Computed values

With OFR2, we obtain for tetragonal CuInSe₂ [I-42m, #121] a hole mass (harmonic mean over directions) of 2.399 m_e. Experimentally, CuInSe2 (chalcopyrite, I-42d) has a hole mass of 0.73 m_e. Calculations on monoclinic Sr₃PbZr₄Se₁₂ [Pm, #6] with DFT-r2SCAN yield a mean electron mass of 0.60 electron masses. Calculations on indium on the antimony site in hexagonal Hf₃Ti₇Ga₃Sb₃ [P-62m, #189] (1 in every 6 substituted) with DFT-PBEsol yield a substitution energy of 1.34 eV. Calculations on the monoclinic SrAg₂Te₂ (010) surface [C2/c, #15] (8.8 Å thick film) with HISS yield an electron affinity of 2.37 eV. Calculations on tetragonal SrCuCrAs₂ [I-4m2, #119] with r2SCAN+rVV10 (remark: doubtful: it includes the strain energy of another functional's geometry) yield an energy of formation of -0.67 eV per atom. Calculations on a neutral aluminum interstitial in rhombohedral Ir₂CoAl₄ [R-3m, #166] (28-atom cell, chemical potentials of the pure elements) with r2SCAN+rVV10 yield a defect formation energy of -0.43 eV. With DFT-HSE06, we obtain for a neutral oxygen-site vacancy in cubic Ra₂FeTaO₆ [Fm-3m, #225] (40-atom cell, chemical potentials of the pure elements) (remark: not the ground state; doubtful: it includes the strain energy of another functional's geometry) a defect formation energy of 4.21 eV. Calculations on orthorhombic Rb₃Na₆SbAs₂O₁₂ [I222, #23] with LAK (remark: doubtful: it includes the strain energy of another functional's geometry) yield an energy of formation of -1.93 eV per atom. With DFT-PBEsol, we obtain for the orthorhombic Zr₃GaN (110) surface [Cmcm, #63] (12.9 Å thick film) a surface energy of 2.26 J/m². With DFT-PBEsol, we obtain for the hexagonal MoRu₂Co (11-20) surface [P-6m2, #187] (5.4 Å thick film) a surface energy of 3.05 J/m². With DFT-PBEsol, we obtain for Pb substituting for Sn (site 7 of 8) in Sn8Ge3Si5 [Pm] (1 in 16) a density of states within about 0.4 eV of the Fermi level of 0.142 states/eV per atom. With DFT-PBEsol, we obtain for the tetragonal Fe₂Co₄CGe₂ (101) surface [I4/mmm, #139] (8.3 Å thick film) a computed band gap of 0.00 eV. Calculations on the (010) surface of Cd4S3Se [C2/m] (9.6 Å film) with DFT-r2SCAN yield a mean distance to the nearest neighbour of 2.641 Å, a distance between the film's outermost nuclei of 8.049 Å and a shortest distance between two atoms of 2.590 Å. With PET-OMat-S (machine-learned potential), we obtain for orthorhombic Cr₂MoCo₅ [Cmmm, #65] a volume of 11.3 Å³ per atom. Calculations on a neutral hafnium-site vacancy in cubic HfRh₃B [Pm-3m, #221] (35-atom cell, chemical potentials of the pure elements) with DFT (LDA) (remark: doubtful: it includes the strain energy of another functional's geometry) yield a defect formation energy of 5.05 eV. Calculations on a neutral Zr-on-Pd antisite in Zr4CoPd [P4/mcc] (24-atom cell) with optPBE-vdW yield a density of states within about 0.4 eV of the Fermi level of 1.233 states/eV per atom. With PET-OMAD-S (machine-learned potential), we obtain for gold on the palladium site in tetragonal Sr₂Pd [I4/mmm, #139] (1 in every 9 substituted) a substitution energy of -0.31 eV. With PET-OMat-S (machine-learned potential), we obtain for trigonal Nb₈Co₁₂GaSiGe₂ [P3m1, #156] a shear modulus (Hill average) of 95.73 GPa, a Young's modulus (Hill average) of 246.4 GPa, a highest zone-centre vibration of the computed cell of 427.3 cm⁻¹, an energy of mixing from Nb4Co6SiGe and Nb4Co6GaGe in the P-6m2 structure of 0.023 meV/atom, a Poisson's ratio (Hill average) of 0.287 and a longitudinal speed of sound in a polycrystal of 6.004 km/s. With DFT-HSE06, we obtain for a neutral W vacancy (site 2 of 2) in NbWCN [Cm] (24-atom cell, from the pure elements) (remark: doubtful: it includes the strain energy of another functional's geometry) a defect formation energy of 4.91 eV. With DFT-r2SCAN, we obtain for hexagonal Hf₂Zr₇ [P-62m, #189] a volume of 23.1 Å³ per atom. With mTASK, we obtain for monoclinic CoFCl [P2₁/m, #11] a computed band gap of 2.72 eV. Calculations on ZnHg3Ge2Te8 [C2] with Hartree-Fock (remark: doubtful: it includes the strain energy of another functional's geometry) yield an energy of mixing from Hg2GeTe4 and Zn2GeTe4 in the I-4 structure of 7.679 meV/atom. With DFT-HSE06, we obtain for Ta2Ru3IrAl2 [P4mm] a computed band gap of 0.00 eV. Calculations on tetragonal Pd₆ZnBi [P4/mmm, #123] with DFT-HSE06 yield a density of states within about 0.4 eV of the Fermi level of 0.496 states/eV per atom. Calculations on cubic NaPbIrH₆ [F-43m, #216] with GW (G0W0@PBE) yield a computed band gap of 3.03 eV. Calculations on TaNbS5 [C2] with DFT-r2SCAN yield a mean electron mass of 0.27 electron masses. With WC, we obtain for a neutral indium antisite on the tellurium site (site 1 of 3) in monoclinic ordered In₀.₆Ga₀.₄Te [C2/m, #12] (supercell size: 30 atoms) a density of states within about 0.4 eV of the Fermi level of 0.370 states/eV per atom. With DFT-HSE06, we obtain for tetragonal Y₂Re₃NiSi₄ [P-4m2, #115] a volume of 16.4 Å³ per atom. Calculations on the (010) surface of Zr2NiSi2 [C2/m] (3.9 Å film) with DFT (LDA) (remark: doubtful: it includes the strain energy of another functional's geometry) yield a surface energy of 2.55 J/m². With AM05, we obtain for the rhombohedral BaSr₂Mg₂In₂ (11-20) surface [R-3m, #166] (7.8 Å thick film) (remark: doubtful: it includes the strain energy of another functional's geometry) a surface energy of 0.71 J/m². Calculations on the pyrite-type PbO₂ (110) surface (5.7 Å thick film) with DFT (LDA) yield an electron affinity of 6.77 eV. With DFT-r2SCAN, we obtain for orthorhombic Fe₆Pt₅Ni [Immm, #71] a lattice constant a of 3.812 Å, a lattice constant b of 7.418 Å, a lattice constant c of 11.47 Å, a density of 14.02 g/cm³, a mean distance to the nearest neighbour of 2.621 Å and a shortest distance between two atoms of 2.590 Å.